Relaxed structures from a DFT study of PF3 adsorbed on Ni-terminated δ-Ni2Si(100) (axes b < a < c) precovered with 8.6 SiCl per nm²

They can include metastable forms and reference structures, such as a clean host or a free molecule. Learned potentials proposed many of the starting structures, and made any amorphous part.

A slab (Cl9F3Ni48PSi33), relaxed in rev-vdW-DF2 with the first 32 atoms held:
94
Lattice="10.2355 0 0 -0.551 10.2207 0 0 0 27.5" pbc="T T F"
Ni 0.311 1.679 6
Ni 7.85 4.234 6
Ni 5.154 6.789 6
Ni 2.457 9.344 6
Ni 4.737 0.949 6.646
Ni 2.041 3.504 6.646
Ni 9.58 6.059 6.646
Ni 6.883 8.614 6.646
Si 9.008 0.055 6.872
Si 6.311 2.61 6.872
Si 3.615 5.165 6.872
Si 0.918 7.72 6.872
Si 2.542 1.332 7.232
Si -0.155 3.887 7.232
Si 7.384 6.443 7.232
Si 4.687 8.998 7.232
Ni 8.507 2.226 7.459
Ni 5.81 4.782 7.459
Ni 3.114 7.337 7.459
Ni 0.417 9.892 7.459
Ni 6.777 0.401 8.104
Ni 4.081 2.956 8.104
Ni 1.384 5.511 8.104
Ni 8.923 8.067 8.104
Ni 0.762 2.154 8.508
Ni 8.3 4.709 8.508
Ni 5.604 7.264 8.508
Ni 2.907 9.819 8.508
Ni 9.268 0.329 9.154
Ni 6.571 2.884 9.154
Ni 3.874 5.439 9.154
Ni 1.178 7.994 9.154
Si 4.987 1.212 9.338
Si 2.291 3.766 9.349
Si 9.836 6.33 9.393
Si 7.131 8.878 9.351
Si 8.789 2.5 9.691
Si 6.068 5.078 9.691
Si 3.38 7.608 9.747
Si 0.673 10.172 9.747
Ni 2.803 1.606 9.969
Ni 0.109 4.165 9.976
Ni 7.648 6.721 9.977
Ni 4.947 9.273 9.97
Ni 7.207 0.925 10.595
Ni 4.581 3.413 10.594
Ni 1.784 6.006 10.622
Ni 9.395 8.493 10.623
Ni 7.807 4.188 10.899
Ni 0.351 1.784 11.028
Ni 5.257 6.836 11.028
Ni 2.462 9.35 11.037
Si 9.073 0.153 11.668
Ni 4.706 0.916 11.656
Ni 2.106 3.558 11.698
Si 3.71 5.235 11.666
Ni 9.495 5.97 11.711
Ni 6.934 8.684 11.701
Si 6.29 2.587 11.92
Si 0.929 7.732 11.981
Si 2.493 1.306 12.265
Si -0.047 3.843 12.274
Si 7.334 6.549 12.276
Si 4.664 8.948 12.267
Ni 3.131 7.317 12.374
Ni 0.396 9.908 12.377
Ni 8.5 2.286 12.546
Ni 5.871 4.779 12.544
Ni 6.744 0.407 13.082
Ni 4.088 2.926 13.08
Si 7.968 4.357 13.23
Ni 1.286 5.68 13.227
Ni 9.095 7.977 13.227
Si 4.978 1.205 14.08
Si 2.293 3.875 14.074
Si 7.243 8.89 14.081
Si 3.174 6.393 14.398
Si -0.529 9.9 14.402
Si 8.386 1.146 14.49
Si 4.738 4.604 14.486
Si -0.206 6.534 14.675
Cl 8.462 4.877 15.28
Cl 1.418 2.957 15.706
Cl 6.393 7.982 15.73
Cl 4.242 0.439 15.829
Cl 3.124 7.263 16.274
Cl 0.316 9.891 16.285
Cl 7.955 1.706 16.438
Cl 5.336 4.201 16.43
Cl -0.004 6.747 16.744
P 2.617 4.945 19.027
F 4.095 5.398 19.416
F 1.86 6.245 19.555
F 2.344 4.017 20.293

A slab (Cl9F3Ni48PSi33), relaxed in rev-vdW-DF2 with the first 32 atoms held:
94
Lattice="10.2355 0 0 -0.551 10.2207 0 0 0 27.5" pbc="T T F"
Ni 0.311 1.679 6
Ni 7.85 4.234 6
Ni 5.154 6.789 6
Ni 2.457 9.344 6
Ni 4.737 0.949 6.646
Ni 2.041 3.504 6.646
Ni 9.58 6.059 6.646
Ni 6.883 8.614 6.646
Si 9.008 0.055 6.872
Si 6.311 2.61 6.872
Si 3.615 5.165 6.872
Si 0.918 7.72 6.872
Si 2.542 1.332 7.232
Si -0.155 3.887 7.232
Si 7.384 6.443 7.232
Si 4.687 8.998 7.232
Ni 8.507 2.226 7.459
Ni 5.81 4.782 7.459
Ni 3.114 7.337 7.459
Ni 0.417 9.892 7.459
Ni 6.777 0.401 8.104
Ni 4.081 2.956 8.104
Ni 1.384 5.511 8.104
Ni 8.923 8.067 8.104
Ni 0.762 2.154 8.508
Ni 8.3 4.709 8.508
Ni 5.604 7.264 8.508
Ni 2.907 9.819 8.508
Ni 9.268 0.329 9.154
Ni 6.571 2.884 9.154
Ni 3.874 5.439 9.154
Ni 1.178 7.994 9.154
Si 4.983 1.208 9.323
Si 2.296 3.767 9.342
Si 9.83 6.324 9.256
Si 7.133 8.883 9.342
Si 8.76 2.514 9.686
Si 6.084 5.049 9.686
Si 3.383 7.6 9.752
Si 0.666 10.175 9.752
Ni 0.1 4.151 9.939
Ni 7.633 6.711 9.939
Ni 2.794 1.601 9.973
Ni 4.942 9.264 9.973
Ni 7.187 0.93 10.592
Ni 4.587 3.394 10.593
Ni 1.819 5.982 10.567
Ni 9.369 8.525 10.566
Ni 0.249 1.752 11.061
Ni 7.814 4.196 11.053
Ni 5.23 6.73 11.062
Ni 2.437 9.322 11.064
Ni 9.575 6.054 11.484
Ni 4.689 0.896 11.63
Si 8.979 0.144 11.739
Ni 2.01 3.51 11.652
Si 3.705 5.141 11.74
Ni 6.891 8.584 11.651
Si 6.283 2.58 11.959
Si 0.923 7.724 11.984
Si 10.016 3.864 12.227
Si 7.364 6.376 12.227
Si 2.44 1.274 12.252
Si 4.637 8.893 12.253
Ni 3.109 7.24 12.387
Ni 0.322 9.881 12.383
Ni 8.392 2.381 12.842
Ni 5.968 4.675 12.842
Ni 6.738 0.348 13.046
Ni 4.028 2.91 13.046
Ni 9.002 7.883 13.048
Ni 1.198 5.58 13.05
Si 4.913 1.132 14.009
Si 2.164 3.809 14.017
Si 7.182 8.755 14.015
Si 7.866 4.252 14.132
Si 9.53 6.007 14.221
Si 2.975 6.281 14.406
Si 9.609 9.694 14.402
Si 8.3 0.949 14.627
Si 4.545 4.499 14.629
Cl 1.204 2.811 15.552
Cl 6.242 7.745 15.551
Cl 4.107 0.276 15.683
Cl 7.593 3.968 16.172
Cl 9.797 6.289 16.26
Cl 2.787 7.128 16.272
Cl 0.237 9.545 16.265
Cl 7.762 0.87 16.635
Cl 4.489 3.939 16.631
F 5.981 6.525 18.526
F 8.251 6.312 19.272
F 6.762 4.439 19.418
P 6.782 5.987 19.792

A slab (Cl9F3Ni48PSi33), relaxed in rev-vdW-DF2 with the first 32 atoms held:
94
Lattice="10.2355 0 0 -0.551 10.2207 0 0 0 27.5" pbc="T T F"
Ni 0.311 1.679 6
Ni 7.85 4.234 6
Ni 5.154 6.789 6
Ni 2.457 9.344 6
Ni 4.737 0.949 6.646
Ni 2.041 3.504 6.646
Ni 9.58 6.059 6.646
Ni 6.883 8.614 6.646
Si 9.008 0.055 6.872
Si 6.311 2.61 6.872
Si 3.615 5.165 6.872
Si 0.918 7.72 6.872
Si 2.542 1.332 7.232
Si -0.155 3.887 7.232
Si 7.384 6.443 7.232
Si 4.687 8.998 7.232
Ni 8.507 2.226 7.459
Ni 5.81 4.782 7.459
Ni 3.114 7.337 7.459
Ni 0.417 9.892 7.459
Ni 6.777 0.401 8.104
Ni 4.081 2.956 8.104
Ni 1.384 5.511 8.104
Ni 8.923 8.067 8.104
Ni 0.762 2.154 8.508
Ni 8.3 4.709 8.508
Ni 5.604 7.264 8.508
Ni 2.907 9.819 8.508
Ni 9.268 0.329 9.154
Ni 6.571 2.884 9.154
Ni 3.874 5.439 9.154
Ni 1.178 7.994 9.154
Si 4.987 1.212 9.335
Si 2.291 3.766 9.35
Si 7.131 8.878 9.348
Si 9.836 6.329 9.393
Si 8.789 2.5 9.691
Si 6.068 5.078 9.691
Si 3.379 7.607 9.747
Si 0.673 10.172 9.748
Ni 2.802 1.606 9.968
Ni 0.109 4.165 9.977
Ni 7.648 6.721 9.977
Ni 4.946 9.273 9.967
Ni 7.206 0.924 10.593
Ni 4.58 3.413 10.594
Ni 1.784 6.006 10.624
Ni 9.396 8.492 10.623
Ni 7.806 4.188 10.9
Ni 0.352 1.783 11.029
Ni 5.256 6.834 11.029
Ni 2.461 9.347 11.038
Si 9.073 0.153 11.666
Ni 4.705 0.915 11.652
Ni 2.106 3.559 11.699
Si 3.709 5.235 11.668
Ni 9.495 5.969 11.71
Ni 6.934 8.682 11.697
Si 6.289 2.587 11.918
Si 0.93 7.731 11.983
Si 2.492 1.306 12.265
Si -0.047 3.842 12.276
Si 7.335 6.547 12.275
Si 4.663 8.946 12.264
Ni 3.131 7.315 12.381
Ni 0.395 9.908 12.38
Ni 8.499 2.285 12.544
Ni 5.87 4.778 12.548
Ni 6.744 0.406 13.077
Ni 4.087 2.924 13.079
Si 7.967 4.356 13.231
Ni 1.282 5.679 13.23
Ni 9.099 7.973 13.228
Si 4.974 1.198 14.072
Si 2.295 3.877 14.079
Si 7.243 8.886 14.069
Si 3.171 6.388 14.405
Si -0.531 9.897 14.405
Si 8.384 1.143 14.486
Si 4.737 4.598 14.491
Si -0.207 6.532 14.683
Cl 8.459 4.874 15.282
Cl 1.435 2.971 15.725
Cl 6.37 7.955 15.698
Cl 4.216 0.402 15.801
Cl 3.118 7.223 16.294
Cl 0.3 9.895 16.294
Cl 7.945 1.705 16.431
Cl 5.316 4.186 16.439
Cl -0.014 6.747 16.751
F 7.043 9.316 18.88
F 5.884 0.773 19.008
P 5.46 9.405 19.039
F 5.399 9.221 20.62

A slab (Cl9F3Ni48PSi33), relaxed in rev-vdW-DF2 with the first 32 atoms held:
94
Lattice="10.2355 0 0 -0.551 10.2207 0 0 0 27.5" pbc="T T F"
Ni 0.311 1.679 6
Ni 7.85 4.234 6
Ni 5.154 6.789 6
Ni 2.457 9.344 6
Ni 4.737 0.949 6.646
Ni 2.041 3.504 6.646
Ni 9.58 6.059 6.646
Ni 6.883 8.614 6.646
Si 9.008 0.055 6.872
Si 6.311 2.61 6.872
Si 3.615 5.165 6.872
Si 0.918 7.72 6.872
Si 2.542 1.332 7.232
Si -0.155 3.887 7.232
Si 7.384 6.443 7.232
Si 4.687 8.998 7.232
Ni 8.507 2.226 7.459
Ni 5.81 4.782 7.459
Ni 3.114 7.337 7.459
Ni 0.417 9.892 7.459
Ni 6.777 0.401 8.104
Ni 4.081 2.956 8.104
Ni 1.384 5.511 8.104
Ni 8.923 8.067 8.104
Ni 0.762 2.154 8.508
Ni 8.3 4.709 8.508
Ni 5.604 7.264 8.508
Ni 2.907 9.819 8.508
Ni 9.268 0.329 9.154
Ni 6.571 2.884 9.154
Ni 3.874 5.439 9.154
Ni 1.178 7.994 9.154
Si 4.987 1.212 9.338
Si 2.291 3.766 9.348
Si 9.836 6.33 9.393
Si 7.131 8.878 9.351
Si 8.789 2.5 9.691
Si 6.068 5.078 9.691
Si 3.38 7.608 9.747
Si 0.673 10.172 9.747
Ni 2.803 1.606 9.968
Ni 0.109 4.165 9.976
Ni 7.647 6.721 9.977
Ni 4.947 9.273 9.97
Ni 7.207 0.925 10.595
Ni 4.581 3.413 10.594
Ni 1.784 6.006 10.622
Ni 9.395 8.493 10.623
Ni 7.807 4.188 10.899
Ni 0.351 1.784 11.028
Ni 5.257 6.835 11.028
Ni 2.462 9.35 11.037
Si 9.073 0.153 11.668
Ni 4.706 0.916 11.656
Ni 2.106 3.558 11.697
Si 3.709 5.235 11.666
Ni 9.495 5.97 11.711
Ni 6.934 8.683 11.701
Si 6.29 2.587 11.92
Si 0.929 7.732 11.981
Si 2.492 1.306 12.265
Si -0.047 3.843 12.274
Si 7.334 6.548 12.276
Si 4.664 8.947 12.267
Ni 3.131 7.316 12.375
Ni 0.395 9.908 12.377
Ni 8.5 2.285 12.546
Ni 5.87 4.779 12.545
Ni 6.744 0.406 13.082
Ni 4.088 2.926 13.079
Si 7.967 4.357 13.23
Ni 1.285 5.68 13.227
Ni 9.094 7.976 13.226
Si 4.977 1.205 14.08
Si 2.292 3.874 14.073
Si 7.243 8.89 14.081
Si 3.173 6.393 14.398
Si -0.529 9.899 14.402
Si 8.386 1.146 14.49
Si 4.736 4.604 14.486
Si -0.207 6.534 14.675
Cl 8.461 4.877 15.28
Cl 1.415 2.954 15.703
Cl 6.392 7.981 15.73
Cl 4.24 0.437 15.828
Cl 3.122 7.263 16.275
Cl 0.315 9.89 16.286
Cl 7.955 1.706 16.438
Cl 5.335 4.2 16.43
Cl -0.006 6.747 16.744
P 2.598 4.932 19.015
F 4.066 5.415 19.407
F 1.812 6.207 19.563
F 2.351 3.98 20.269

A slab (Cl9F3Ni48PSi33), relaxed in rev-vdW-DF2 with the first 32 atoms held:
94
Lattice="10.2355 0 0 -0.551 10.2207 0 0 0 27.5" pbc="T T F"
Ni 0.311 1.679 6
Ni 7.85 4.234 6
Ni 5.154 6.789 6
Ni 2.457 9.344 6
Ni 4.737 0.949 6.646
Ni 2.041 3.504 6.646
Ni 9.58 6.059 6.646
Ni 6.883 8.614 6.646
Si 9.008 0.055 6.872
Si 6.311 2.61 6.872
Si 3.615 5.165 6.872
Si 0.918 7.72 6.872
Si 2.542 1.332 7.232
Si -0.155 3.887 7.232
Si 7.384 6.443 7.232
Si 4.687 8.998 7.232
Ni 8.507 2.226 7.459
Ni 5.81 4.782 7.459
Ni 3.114 7.337 7.459
Ni 0.417 9.892 7.459
Ni 6.777 0.401 8.104
Ni 4.081 2.956 8.104
Ni 1.384 5.511 8.104
Ni 8.923 8.067 8.104
Ni 0.762 2.154 8.508
Ni 8.3 4.709 8.508
Ni 5.604 7.264 8.508
Ni 2.907 9.819 8.508
Ni 9.268 0.329 9.154
Ni 6.571 2.884 9.154
Ni 3.874 5.439 9.154
Ni 1.178 7.994 9.154
Si 4.988 1.212 9.338
Si 2.291 3.766 9.345
Si 9.835 6.33 9.392
Si 7.131 8.878 9.351
Si 8.789 2.5 9.691
Si 6.068 5.079 9.691
Si 3.38 7.608 9.748
Si 0.673 10.172 9.747
Ni 2.803 1.605 9.967
Ni 0.108 4.166 9.975
Ni 7.647 6.721 9.978
Ni 4.947 9.273 9.97
Ni 7.207 0.925 10.596
Ni 4.582 3.413 10.593
Ni 1.784 6.006 10.621
Ni 9.395 8.494 10.624
Ni 7.806 4.187 10.9
Ni 0.351 1.784 11.028
Ni 5.258 6.836 11.03
Ni 2.461 9.35 11.037
Si 9.073 0.154 11.669
Ni 4.707 0.916 11.655
Ni 2.107 3.558 11.692
Si 3.711 5.235 11.665
Ni 9.494 5.97 11.709
Ni 6.935 8.684 11.702
Si 6.29 2.587 11.922
Si 0.929 7.733 11.98
Si 2.493 1.307 12.264
Si -0.046 3.845 12.272
Si 7.334 6.549 12.278
Si 4.664 8.947 12.267
Ni 3.131 7.316 12.373
Ni 0.395 9.909 12.38
Ni 8.501 2.286 12.547
Ni 5.871 4.779 12.549
Ni 6.743 0.406 13.084
Ni 4.091 2.926 13.076
Si 7.969 4.358 13.232
Ni 1.282 5.686 13.228
Ni 9.097 7.973 13.231
Si 4.976 1.204 14.082
Si 2.289 3.874 14.056
Si 7.244 8.89 14.081
Si 3.171 6.395 14.4
Si -0.529 9.896 14.406
Si 8.386 1.146 14.491
Si 4.731 4.603 14.489
Si -0.206 6.531 14.684
Cl 8.461 4.876 15.284
Cl 1.377 2.915 15.649
Cl 6.391 7.982 15.73
Cl 4.233 0.449 15.831
Cl 3.121 7.261 16.273
Cl 0.307 9.882 16.293
Cl 7.959 1.708 16.438
Cl 5.32 4.194 16.437
Cl 0 6.733 16.756
F 2.85 2.63 18.794
P 2.195 4.085 18.814
F 0.67 3.624 18.895
F 2.402 4.382 20.366

A slab (Cl9F3Ni48PSi33), relaxed in rev-vdW-DF2 with the first 32 atoms held:
94
Lattice="10.2355 0 0 -0.551 10.2207 0 0 0 27.5" pbc="T T F"
Ni 0.311 1.679 6
Ni 7.85 4.234 6
Ni 5.154 6.789 6
Ni 2.457 9.344 6
Ni 4.737 0.949 6.646
Ni 2.041 3.504 6.646
Ni 9.58 6.059 6.646
Ni 6.883 8.614 6.646
Si 9.008 0.055 6.872
Si 6.311 2.61 6.872
Si 3.615 5.165 6.872
Si 0.918 7.72 6.872
Si 2.542 1.332 7.232
Si -0.155 3.887 7.232
Si 7.384 6.443 7.232
Si 4.687 8.998 7.232
Ni 8.507 2.226 7.459
Ni 5.81 4.782 7.459
Ni 3.114 7.337 7.459
Ni 0.417 9.892 7.459
Ni 6.777 0.401 8.104
Ni 4.081 2.956 8.104
Ni 1.384 5.511 8.104
Ni 8.923 8.067 8.104
Ni 0.762 2.154 8.508
Ni 8.3 4.709 8.508
Ni 5.604 7.264 8.508
Ni 2.907 9.819 8.508
Ni 9.268 0.329 9.154
Ni 6.571 2.884 9.154
Ni 3.874 5.439 9.154
Ni 1.178 7.994 9.154
Si 4.989 1.234 9.258
Si 7.143 8.879 9.257
Si 2.297 3.796 9.351
Si 9.867 6.352 9.478
Si 8.831 2.481 9.677
Si 6.061 5.061 9.743
Si 3.341 7.62 9.74
Si 0.67 10.154 9.701
Ni 2.774 1.595 9.921
Ni 4.94 9.284 9.859
Ni 0.11 4.171 10.02
Ni 7.658 6.722 9.962
Ni 7.266 0.968 10.627
Ni 4.5 3.461 10.581
Ni 1.881 6.047 10.732
Ni 9.516 8.534 10.759
Ni 7.852 4.085 10.937
Ni 5.124 6.841 10.976
Ni 2.291 9.253 11.122
Ni 0.247 1.544 11.18
Ni 4.7 0.897 11.488
Ni 6.819 8.689 11.489
Ni 2.043 3.433 11.602
Ni 9.406 5.981 11.787
Si 6.258 2.596 11.992
Si 8.38 10.207 11.952
Si 4.664 8.959 12.113
Si 2.517 1.238 12.18
Si 3.515 5.067 12.223
Si 7.24 6.594 12.238
Si -0.053 3.881 12.315
Ni 5.787 4.84 12.276
Si 0.834 7.561 12.307
Ni 3.208 7.371 12.667
Ni 8.574 2.273 12.769
Ni 0.473 9.771 12.937
Ni 4.108 2.853 12.962
Ni 6.627 0.488 13.058
Ni 1.392 5.47 13.142
Si 7.867 4.401 13.221
Ni 8.69 8.122 13.179
Si 0.298 1.539 13.693
Si 4.516 0.726 13.891
Si 4.99 6.455 13.867
Si 2.442 9.105 14.002
Si 6.999 7.674 14.732
Si 8.284 1.216 14.774
Si 9.239 9.556 14.783
Si 6.097 9.749 15.092
Cl 4.541 2.441 15.225
Cl 7.381 4.606 15.2
P 0.857 5.505 15.205
Cl 1.398 2.2 15.328
F 0.013 6.772 15.617
F -0.19 4.448 15.709
Cl 4.42 5.644 15.706
Cl 2.494 8.505 15.996
F 1.767 5.434 16.483
Cl 8.344 2.084 16.653
Cl 7.308 7.195 16.759
Cl -0.45 9.476 16.761
Cl 5.272 10.061 16.957

A slab (Cl9Ni48Si33), relaxed in rev-vdW-DF2 with the first 32 atoms held:
90
Lattice="10.2355 0 0 -0.551 10.2207 0 0 0 27.5" pbc="T T F"
Ni 0.311 1.679 6
Ni 7.85 4.234 6
Ni 5.154 6.789 6
Ni 2.457 9.344 6
Ni 4.737 0.949 6.646
Ni 2.041 3.504 6.646
Ni 9.58 6.059 6.646
Ni 6.883 8.614 6.646
Si 9.008 0.055 6.872
Si 6.311 2.61 6.872
Si 3.615 5.165 6.872
Si 0.918 7.72 6.872
Si 2.542 1.332 7.232
Si -0.155 3.887 7.232
Si 7.384 6.443 7.232
Si 4.687 8.998 7.232
Ni 8.507 2.226 7.459
Ni 5.81 4.782 7.459
Ni 3.114 7.337 7.459
Ni 0.417 9.892 7.459
Ni 6.777 0.401 8.104
Ni 4.081 2.956 8.104
Ni 1.384 5.511 8.104
Ni 8.923 8.067 8.104
Ni 0.762 2.154 8.508
Ni 8.3 4.709 8.508
Ni 5.604 7.264 8.508
Ni 2.907 9.819 8.508
Ni 9.268 0.329 9.154
Ni 6.571 2.884 9.154
Ni 3.874 5.439 9.154
Ni 1.178 7.994 9.154
Si 4.983 1.208 9.325
Si 2.296 3.767 9.343
Si 9.83 6.324 9.256
Si 7.132 8.883 9.342
Si 8.76 2.514 9.686
Si 6.084 5.05 9.686
Si 3.383 7.601 9.752
Si 0.666 10.175 9.752
Ni 0.1 4.151 9.938
Ni 7.633 6.711 9.938
Ni 2.794 1.601 9.973
Ni 4.942 9.264 9.973
Ni 7.186 0.931 10.593
Ni 4.588 3.393 10.593
Ni 1.818 5.981 10.566
Ni 9.369 8.526 10.566
Ni 0.249 1.753 11.061
Ni 7.814 4.196 11.053
Ni 5.231 6.731 11.061
Ni 2.438 9.324 11.063
Ni 9.575 6.055 11.484
Ni 4.689 0.898 11.633
Si 8.98 0.145 11.739
Ni 2.011 3.512 11.653
Si 3.706 5.142 11.739
Ni 6.893 8.585 11.653
Si 6.284 2.581 11.959
Si 0.923 7.726 11.982
Si 10.016 3.865 12.227
Si 7.365 6.377 12.227
Si 2.441 1.277 12.254
Si 4.637 8.894 12.254
Ni 3.109 7.242 12.38
Ni 0.322 9.883 12.381
Ni 8.393 2.382 12.843
Ni 5.972 4.676 12.843
Ni 6.739 0.348 13.048
Ni 4.03 2.916 13.048
Ni 1.197 5.582 13.05
Ni 9.003 7.883 13.05
Si 4.917 1.139 14.012
Si 2.166 3.813 14.018
Si 7.185 8.756 14.018
Si 7.868 4.253 14.134
Si 9.531 6.008 14.224
Si 2.974 6.288 14.4
Si 9.612 9.697 14.4
Si 8.301 0.95 14.627
Si 4.546 4.509 14.627
Cl 1.209 2.817 15.554
Cl 6.241 7.746 15.554
Cl 4.114 0.292 15.691
Cl 7.598 3.967 16.175
Cl 9.801 6.293 16.263
Cl 2.784 7.147 16.259
Cl 0.243 9.553 16.261
Cl 7.767 0.869 16.635
Cl 4.495 3.973 16.635
